Formula; Space group; Case; Theory; Remark; Result
Y2ScInN4; C2/m; -; DFT (PBEsol); -; "cell length a 10.92 Å; unit cell dimension b 3.347 Å; c lattice constant 5.809 Å; ρ_calc 6.246 g/cc; average nearest-neighbor distance 2.320 Å; conventional unit cell angle β 99.76 °"
cadmium zirconate (CdZrO3); R-3c; -; DFT (PBEsol); -; ΔEf -2.51 eV per atom
α-magnesium pyrovanadate; -; uniaxial [010] strain of -3%; r2SCAN+D3(BJ)-ATM; -; "E(ε) − E(0) 4.792 meV/atom; σ_uniaxial (tensile > 0) -4.356 GPa"
RbAlI4O12; C2; -; M06-HF; -; calculated minimum direct band gap 11.00 eV
UCoAl4; P-62m; uniaxial [0001] strain of +1%; r2SCAN meta-GGA; doubtful; "density of electronic states g(E) within roughly 0.4 eV on either side of the Fermi level 0.609 states/eV per atom; spin polarization near the Fermi level 29.20 %; maximum spin magnetic moment on a single atom 2.001 μ_B; E(ε) − E(0) 0.826 meV/atom; σ_uniaxial (tensile > 0) 1.683 GPa"
iron thioindate (FeIn2S4); I-4; -; v2-sregTM; -; magnetization M 0.57 Bohr magnetons per atom
CaNiF6; R-3; biaxially strained by +3.6% in the (11-20) plane; M06-2X; -; "strong-absorption onset (α = 10 μm⁻¹) 8.578 eV; reflectance at 589 nm 3.849 %; 589 nm refractive index 1.488; extinction coefficient at 589 nm 0.000; 193 nm refractive index 1.619; extinction coefficient at 193 nm 0.000"
SrCu2PbSb2; P-3m1; -; r2SCAN meta-GGA; -; mean atomic volume 25.5 A^3/atom
HfZrCu2Ga2; P-6m2; uniaxial [0001] strain of +0.5%; HSE06 hybrid DFT; -; mean atomic volume 16.5 A^3/atom
Mg2ZrMnN4; P2/m; -; AM05; doubtful: it includes the strain energy of another functional's geometry; ΔEf -1.10 eV per atom
Ru8Si; I4/mmm; -; PBEsol+DMFT; -; "largest lasting magnetic moment of any d shell in the paramagnetic regime 0.126 μ_B; instantaneous d-shell moment (maximum over sites) 1.581 μ_B; mass enhancement factor 1.204"
Sr2OsBiO6; R-3; using the Ba2OsBiO6 cell parameters; DFT (PBEsol); -; magnetization M 0.30 Bohr magnetons per atom